First-principles data

1. monoclinic W2MoSi6 in C2/m, (001) biaxial strain, ε = +1%: PBEsol (remark: doubtful: the average over energy may be far from the value at the Fermi level itself, and can even change the other way) density of electronic states g(E) within roughly 0.2 eV on either side of the Fermi level 0.088 states/eV per atom
2. NiAs-type MoN: PBE (remark: doubtful: the k-mesh, or the interpolation on it, may be too coarse) density of electronic states g(E) within roughly 0.2 eV on either side of the Fermi level 0.469 states/eV per atom
3. rhombohedral ordered NiGe0.25Si0.75 in R3: r2SCAN density of electronic states g(E) within roughly 0.2 eV on either side of the Fermi level 0.322 states/eV per atom
4. orthorhombic ordered TaAs0.5P0.5 in Imm2: RPBE density of electronic states g(E) within roughly 0.2 eV on either side of the Fermi level 0.138 states/eV per atom
5. trigonal Pr2O3 in P-3m1, -0.5% uniaxial deformation along [0001]: PBEsol density of electronic states g(E) within roughly 0.2 eV on either side of the Fermi level 2.248 states/eV per atom, spin polarization near EF 100 %, largest local spin magnetic moment μ_spin 1.857 μ_B, elastic strain energy 0.136 meV atom⁻¹, stress along the uniaxial loading direction (positive for tension) -0.517 GPa
6. orthorhombic MgPb in Pmma, (001) biaxial strain, ε = -1.5%: PBEsol (remark: doubtful) density of electronic states g(E) within roughly 0.2 eV on either side of the Fermi level 0.396 states/eV per atom
7. orthorhombic Pd2Ag in Cmcm, pressurized to 8 GPa: WC density of electronic states g(E) within roughly 0.2 eV on either side of the Fermi level 0.879 states/eV per atom
8. rhombohedral Mn2Te3 in R-3: LDA (VWN) density of electronic states g(E) within roughly 0.2 eV on either side of the Fermi level 0.833 states/eV per atom, largest local spin magnetic moment μ_spin 2.335 μ_B
9. orthorhombic NbTi3C4 in Pmmm, (001) biaxial strain, ε = +1.2%: LDA (remark: doubtful: the k-mesh, or the interpolation on it, may be too coarse) density of electronic states g(E) within roughly 0.2 eV on either side of the Fermi level 0.253 states/eV per atom
10. orthorhombic ScVSi2 in Pmma, pressurized to 2.5 GPa: PBEsol density of electronic states g(E) within roughly 0.2 eV on either side of the Fermi level 0.884 states/eV per atom
11. cubic Ni3HgC in Pm-3m: PW91 density of electronic states g(E) within roughly 0.2 eV on either side of the Fermi level 0.801 states/eV per atom
12. rhombohedral Ti2NbTa2C5 in R3m: LAK density of electronic states g(E) within roughly 0.2 eV on either side of the Fermi level 0.282 states/eV per atom
13. Ge3C in R3m: PBEsol density of electronic states g(E) within roughly 0.2 eV on either side of the Fermi level 0.148 states/eV per atom
14. monoclinic CoNi2Cu in P2/m: PBEsol density of electronic states g(E) within roughly 0.2 eV on either side of the Fermi level 1.313 states/eV per atom, ⟨vF⟩ 2.371 10⁵ m/s, spin polarization near EF -72.27 %, largest local spin magnetic moment μ_spin 1.633 μ_B
15. rhombohedral BiRuO3 in R3c, (0001) biaxial strain, ε = +1%: PBE density of electronic states g(E) within roughly 0.2 eV on either side of the Fermi level 0.692 states/eV per atom, elastic strain energy 2.291 meV atom⁻¹, direction-averaged in-plane stress σip (positive for tension) 3.159 GPa
16. monoclinic LiCo2GaO4 in C2/m: LDA (remark: doubtful) density of electronic states g(E) within roughly 0.2 eV on either side of the Fermi level 0.099 states/eV per atom
17. L12 Fe3Au: PBEsol density of electronic states g(E) within roughly 0.2 eV on either side of the Fermi level 0.958 states/eV per atom, spin polarization near EF -69.74 %, largest local spin magnetic moment μ_spin 2.627 μ_B
18. orthorhombic TaTi3Si3Ge in Pmm2: LAK density of electronic states g(E) within roughly 0.2 eV on either side of the Fermi level 0.531 states/eV per atom
19. rhombohedral Li4CoCuIn2 in R3m: LDA density of electronic states g(E) within roughly 0.2 eV on either side of the Fermi level 0.519 states/eV per atom, largest local spin magnetic moment μ_spin 0.000 μ_B
20. Fe3Pt2Ni5 in C2/m: PBEsol density of electronic states g(E) within roughly 0.2 eV on either side of the Fermi level 1.138 states/eV per atom, spin polarization near EF -66.61 %, largest local spin magnetic moment μ_spin 2.794 μ_B
21. tetragonal Tl2SbBi in P4/mmm: r2SCAN+D3(BJ) density of electronic states g(E) within roughly 0.2 eV on either side of the Fermi level 0.405 states/eV per atom
22. tetragonal SmRuSi in P4/nmm, (001) biaxial strain, ε = +2.4%: LDA (VWN) density of electronic states g(E) within roughly 0.2 eV on either side of the Fermi level 4.486 states/eV per atom, spin polarization near EF 92.86 %, largest local spin magnetic moment μ_spin 5.640 μ_B
23. RuNiSi4 in P4/mmm: AM05 density of electronic states g(E) within roughly 0.2 eV on either side of the Fermi level 0.344 states/eV per atom
24. tetragonal CsO2 in I4/mmm, -1% biaxial strain in the (001) plane: SCAN density of electronic states g(E) within roughly 0.2 eV on either side of the Fermi level 2.280 states/eV per atom, ⟨vF⟩ 0.955 10⁵ m/s, elastic strain energy 1.289 meV atom⁻¹, direction-averaged in-plane stress σip (positive for tension) -0.672 GPa
25. PtPd3Ni2Si3 in Amm2, +2% uniaxial strain along [001]: optB88-vdW density of electronic states g(E) within roughly 0.2 eV on either side of the Fermi level 0.210 states/eV per atom
26. monoclinic Hf5C2N3 in C2/m, (001) biaxial strain, ε = -4.5%: PBE density of electronic states g(E) within roughly 0.2 eV on either side of the Fermi level 0.227 states/eV per atom, elastic strain energy 97.64 meV atom⁻¹, direction-averaged in-plane stress σip (positive for tension) -30.70 GPa
27. rhombohedral ScCl in R-3m: r2SCAN density of electronic states g(E) within roughly 0.2 eV on either side of the Fermi level 1.623 states/eV per atom, ⟨vF⟩ 1.114 10⁵ m/s
28. cubic NiAs2 in Fm-3m: PBEsol density of electronic states g(E) within roughly 0.2 eV on either side of the Fermi level 0.297 states/eV per atom, ⟨vF⟩ 5.519 10⁵ m/s
29. RuNbP2 in P3m1, at 6 GPa: r2SCAN density of electronic states g(E) within roughly 0.2 eV on either side of the Fermi level 0.806 states/eV per atom, ⟨vF⟩ 3.681 10⁵ m/s
30. TiSe2, 2D slab: PBE density of electronic states g(E) within roughly 0.2 eV on either side of the Fermi level 0.275 states/eV per atom
31. orthorhombic TiZr2NbN4 in Cmmm, in the HfZr2NbN4 lattice: PBE density of electronic states g(E) within roughly 0.2 eV on either side of the Fermi level 0.460 states/eV per atom
32. MgCNi3 in Pm-3m, +1.6% uniaxial strain along [001]: PBEsol density of electronic states g(E) within roughly 0.2 eV on either side of the Fermi level 0.884 states/eV per atom